Crystal & Case & Theory & Remark & Result \\
\hline
amorphous Al$_2$O$_3$ & Ni on the Al site, mean across sites & hybrid DFT (HSE06) & this method missed its lab check; a learned potential made the glass; only 3 of 6 sites gave a value; often inside a band & ε$_{vert}$(-1→-2) − E$_{VBM}$ 6.54 eV; energy separation from the vertical -1 → -2 level up to the conduction band edge -1.08 eV \\
amorphous Si3N4 & interstitial Zn, mean over sites & hybrid DFT (HSE06) & this method missed its lab check in oxides; a learned potential made the glass; only 1 of 6 sites gave a value & ε$_{vert}$(+2→+1) − E$_{VBM}$ 3.02 eV; energy separation from the vertical +2 → +1 level up to the conduction band edge 0.89 eV \\
amorphous Al$_2$HfO$_5$ & Bi on the Al site, mean across sites & hybrid DFT (HSE06) & this method missed its lab check; a learned potential made the glass & ε$_{vert}$(0→+1) − E$_{VBM}$ 0.35 eV; energy separation from the vertical 0 → +1 level up to the conduction band edge 5.38 eV; ε$_{vert}$(-1→0) − E$_{VBM}$ 2.84 eV; energy separation from the vertical -1 → 0 level up to the conduction band edge 2.89 eV \\
amorphous ZrO$_2$ & Pb on the Zr site, mean across sites & hybrid DFT (HSE06) & this method missed its lab check; a learned potential made the glass & ε$_{vert}$(-2→-1) − E$_{VBM}$ 1.28 eV; energy separation from the vertical -2 → -1 level up to the conduction band edge 3.93 eV \\